Calculated properties

[DFT-PBEsol] single Mo atom adsorbed on a pseudomorphic W single layer on Mo(110) (remark: the same calculation in r2SCAN+rVV10 missed its lab check on metal adatoms; the added element's arrangement is assumed): energy of adsorption from the free atom (negative for stable adsorption) = -6.215 eV
[RPBE] single Ru adatom on 1 ML pseudomorphic Pt/W(110) (remark: the same calculation in r2SCAN+rVV10 missed its lab check on metal adatoms; the added element's arrangement is assumed): energy of adsorption from the free atom (negative for stable adsorption) = -3.470 eV
[RPBE] lone Ta ad-atom on Al(111) (remark: the same calculation in r2SCAN+rVV10 missed its lab check on metal adatoms): energy of adsorption from the free atom (negative for stable adsorption) = -4.019 eV
[RPBE] a single Ru adatom on Cu(111) with Ir in a quarter of its top layer (remark: the same calculation in r2SCAN+rVV10 missed its lab check on metal adatoms; the added element's arrangement is assumed): energy of adsorption from the free atom (negative for stable adsorption) = -3.498 eV
[r2SCAN+rVV10] lone Cu ad-atom on Ir(111) (remark: this method missed its lab check on metal adatoms): energy of adsorption from the free atom (negative for stable adsorption) = -3.656 eV
[DFT-PBEsol] single Mo adatom on Pt-substituted Ru(0001) (Pt in 1/4 of the top layer) (remark: the same calculation in r2SCAN+rVV10 missed its lab check on metal adatoms; the added element's arrangement is assumed): energy of adsorption from the free atom (negative for stable adsorption) = -6.006 eV
[RPBE] a single Ru adatom on Ti(0001) under 3% of biaxial compression (remark: the same calculation in r2SCAN+rVV10 missed its lab check on metal adatoms; the clean slab's structure differs between functionals): energy of adsorption from the free atom (negative for stable adsorption) = -6.416 eV
[RPBE] single Mo adatom on Pb-substituted Ta(110) (Pb in 1/4 of the top layer) (remark: the same calculation in r2SCAN+rVV10 missed its lab check on metal adatoms; the adatom is metastable, as it's lower once it enters or rearranges the surface; the added element's arrangement is assumed): energy of adsorption from the free atom (negative for stable adsorption) = -3.919 eV